Crystal, System, Method, Remark, Result
amorphous HfO2 surface with an OH density of 6.7 nm⁻², "reaction C2F3O2* + H2O → CF3COOH + OH* at a full inhibitor layer of CF3COOH (bound by CF3COOH + OH* → C2O2F3* + H2O; 4.2 per nm²), A = 1.19 nm², P = 10 Pa", transition-state theory on optB88-vdW//r2SCAN+rVV10, r2SCAN+rVV10 missed its lab check on layers' densities and losses; a higher saddle may lie on the way; one patch of a glass that a learned potential made, "Arrhenius E_a of the reaction from the adsorbed state at 250 °C 1.53 eV; log10 of the first-order rate constant for reaction of the adsorbed species, in s⁻¹, at 250 °C -2.1; base-10 logarithm of the reverse rate coefficient in s⁻¹ at 250 °C 11.6; base-10 logarithm of the reactive sticking coefficient, 250 °C -8.4"
clean W(110), "reaction [C6H6N]* + HfI4 → I* + [C6H6N]HfI3* at a full inhibitor layer of aniline (bound by aniline → C6H6N* + ½ H2; 2.7 per nm²), A = 1.48 nm², P = 10 Pa", transition-state theory on r2SCAN+rVV10, "not checked against measurements; from a constrained structure, not a true saddle; the top may be a constrained point on the way into the layer; with estimated vibrations", "Arrhenius E_a of the reaction from the adsorbed state at 250 °C 0.32 eV; log10 of the pre-exponential factor for the reaction from the adsorbed state in s⁻¹ at 250 °C 13.1; log10 of the first-order rate constant for reaction of the adsorbed species, in s⁻¹, at 250 °C 10.0; base-10 logarithm of the reverse rate coefficient in s⁻¹ at 250 °C 3.2; log10 of the gross forward rate per site in s⁻¹ at 250 °C, not corrected for the reverse reaction 3.9"
bare TiN(100) surface, "reaction [C4H9S]* + Y(MeCp)3 → MeCp* + [C4H9S]Y(MeCp)2 (Y(MeCp)3 = tris(methylcyclopentadienyl)yttrium) at a full inhibitor layer of butanethiol (bound by BuSH → C4H9S* + ½ H2; 5.6 per nm²), less one molecule per cell,, A = 1.78 nm², P = 10 Pa", transition-state theory on rev-vdW-DF2//r2SCAN+rVV10, "not checked against measurements; from a constrained structure, not a true saddle; its electronic state is in doubt; the reference layer relaxed to a lower form; with estimated vibrations", "Arrhenius E_a of the reaction from the adsorbed state at 250 °C 4.59 eV; log10 of the first-order rate constant for reaction of the adsorbed species, in s⁻¹, at 250 °C -32.2"
clean Cu(111), "reaction [C2H3O2]* + CoCp(CO)2 → [C2H3O2]Co(C5H5)(CO)* + CO (CoCp(CO)2 = dicarbonyl(cyclopentadienyl)cobalt) at a full inhibitor layer of acetic acid (bound by AcOH → C2H3O2* + ½ H2; 6.7 per nm²), less one molecule per cell,, A = 1.48 nm², P = 10 Pa", transition-state theory on optB88-vdW//r2SCAN+rVV10, not checked against measurements; its electronic state is in doubt; with estimated vibrations, "Arrhenius E_a of the reaction from the adsorbed state at 250 °C 1.75 eV; log10 of the first-order rate constant for reaction of the adsorbed species, in s⁻¹, at 250 °C -4.3; base-10 logarithm of the reverse rate coefficient in s⁻¹ at 250 °C 11.3; base-10 logarithm of the reactive sticking coefficient, 250 °C -15.0"
clean Ru(0001), "reaction CCTBA → Co2(CO)5(C6H10)* + CO* (CCTBA = dicobalt hexacarbonyl tert-butylacetylene) at a full inhibitor layer of butanethiol (bound by BuSH → C4H9S* + ½ H2; 5.7 per nm²), A = 1.57 nm², P = 10 Pa", transition-state theory on rev-vdW-DF2//r2SCAN+rVV10, "not checked against measurements; a surface atom is drawn up, over an unknown barrier; from a constrained structure, not a true saddle; the inhibitors move aside, over an unknown barrier; with estimated vibrations", "Arrhenius E_a of the reaction from the adsorbed state at 250 °C 5.76 eV; log10 of the first-order rate constant for reaction of the adsorbed species, in s⁻¹, at 250 °C -46.0; base-10 logarithm of the reactive sticking coefficient, 250 °C -60.2"
α-cristobalite SiO2(101) slab terminated with OCH3 at 4.9 groups/nm², "reaction OMe* + MoOCl4 → Cl* + MoOCl3(OMe), A = 1.63 nm², P = 10 Pa", transition-state theory on optB88-vdW//r2SCAN+rVV10, r2SCAN+rVV10 missed its lab check on sticking probabilities, "Arrhenius E_a of the reaction from the adsorbed state at 250 °C 1.32 eV; log10 of the first-order rate constant for reaction of the adsorbed species, in s⁻¹, at 250 °C -0.9; base-10 logarithm of the reverse rate coefficient in s⁻¹ at 250 °C 2.1; base-10 logarithm of the reactive sticking coefficient, 250 °C -11.8"